{"formula": "Dy2O2(CN2)", "sg": "P-3m1", "case": "n-type carriers", "xc": "r²SCAN + SOC", "Seebeck coefficient at 600 K and a carrier concentration of 1e+18 cm⁻³ [uV/K]": -561, "Seebeck coefficient at 600 K and a carrier concentration of 1e+19 cm⁻³ [uV/K]": -365, "Seebeck coefficient at 600 K and a carrier concentration of 1e+20 cm⁻³ [uV/K]": -186, "Seebeck coefficient at 600 K and a carrier concentration of 1e+21 cm⁻³ [uV/K]": -92}
{"formula": "anti-Ruddlesden–Popper Ca4Bi2O", "case": "n-type carriers", "xc": "r²SCAN + SOC", "remark": "The undoped crystal's own electrons and holes change the coefficient by 10 μV/K or more up to 10¹⁸ per cm³ at 900 K, and the second set's often at heavier doping and lower temperature too. Those values hang on the gap, and on giving electrons and holes the same relaxation time. r2SCAN usually makes a gap too narrow. HSE06 gives these bands a gap of 0.87 eV", "Seebeck coefficient at 600 K and a carrier concentration of 1e+18 cm⁻³ [uV/K]": -440, "Seebeck coefficient at 600 K and a carrier concentration of 1e+19 cm⁻³ [uV/K]": -251, "Seebeck coefficient at 600 K and a carrier concentration of 1e+20 cm⁻³ [uV/K]": -106}
{"formula": "CsGa3", "sg": "I-4m2", "case": "mobile holes (h⁺)", "xc": "HSE06 + SOC", "Seebeck coefficient at 600 K and a carrier concentration of 1e+18 cm⁻³ [uV/K]": 270, "Seebeck coefficient at 600 K and a carrier concentration of 1e+19 cm⁻³ [uV/K]": 417, "Seebeck coefficient at 600 K and a carrier concentration of 1e+20 cm⁻³ [uV/K]": 240, "Seebeck coefficient at 600 K and a carrier concentration of 1e+21 cm⁻³ [uV/K]": 75}
{"formula": "SrRh2Ga2", "sg": "Fddd", "case": "n-type carriers", "xc": "HSE06 + SOC", "Seebeck coefficient at 600 K and a carrier concentration of 1e+18 cm⁻³ [uV/K]": -76, "Seebeck coefficient at 600 K and a carrier concentration of 1e+19 cm⁻³ [uV/K]": -117, "Seebeck coefficient at 600 K and a carrier concentration of 1e+20 cm⁻³ [uV/K]": -244, "Seebeck coefficient at 600 K and a carrier concentration of 1e+21 cm⁻³ [uV/K]": -127}
{"formula": "ThSiS", "sg": "I4/mmm", "case": "mobile holes (h⁺)", "xc": "r²SCAN + SOC", "remark": "The undoped crystal's own electrons and holes change the coefficient by 10 μV/K or more up to 10²¹ per cm³ at 300 K, up to 10²¹ at 600 K and up to 10²¹ at 900 K, and the second set's often at heavier doping and lower temperature too. Those values hang on the overlap, and on giving electrons and holes the same relaxation time. r2SCAN can close a real gap. HSE06 gives these bands no gap", "Seebeck coefficient at 600 K and a carrier concentration of 1e+18 cm⁻³ [uV/K]": 61, "Seebeck coefficient at 600 K and a carrier concentration of 1e+19 cm⁻³ [uV/K]": 61, "Seebeck coefficient at 600 K and a carrier concentration of 1e+20 cm⁻³ [uV/K]": 62, "Seebeck coefficient at 600 K and a carrier concentration of 1e+21 cm⁻³ [uV/K]": 40}
{"formula": "GaAlAsP", "sg": "R3m", "case": "electrons", "xc": "r²SCAN + SOC", "Seebeck coefficient at 600 K and a carrier concentration of 1e+18 cm⁻³ [uV/K]": -589, "Seebeck coefficient at 600 K and a carrier concentration of 1e+19 cm⁻³ [uV/K]": -392, "Seebeck coefficient at 600 K and a carrier concentration of 1e+20 cm⁻³ [uV/K]": -206, "Seebeck coefficient at 600 K and a carrier concentration of 1e+21 cm⁻³ [uV/K]": -84}
{"formula": "Bi2GeS4", "sg": "R-3m", "case": "n-type carriers", "xc": "r²SCAN + SOC", "remark": "The undoped crystal's own electrons and holes change the coefficient by 10 μV/K or more up to 10¹⁸ per cm³ at 600 K and up to 10¹⁹ at 900 K, and the second set's often at heavier doping and lower temperature too. Those values hang on the gap, and on giving electrons and holes the same relaxation time. r2SCAN usually makes a gap too narrow. HSE06 gives these bands a gap of 0.73 eV", "Seebeck coefficient at 600 K and a carrier concentration of 1e+18 cm⁻³ [uV/K]": -297, "Seebeck coefficient at 600 K and a carrier concentration of 1e+19 cm⁻³ [uV/K]": -275, "Seebeck coefficient at 600 K and a carrier concentration of 1e+20 cm⁻³ [uV/K]": -114}
{"formula": "LiErO2", "sg": "P21/c", "case": "electrons", "xc": "DFT-HSE06", "Seebeck coefficient at 600 K and a carrier concentration of 1e+18 cm⁻³ [uV/K]": -484, "Seebeck coefficient at 600 K and a carrier concentration of 1e+19 cm⁻³ [uV/K]": -288, "Seebeck coefficient at 600 K and a carrier concentration of 1e+20 cm⁻³ [uV/K]": -117}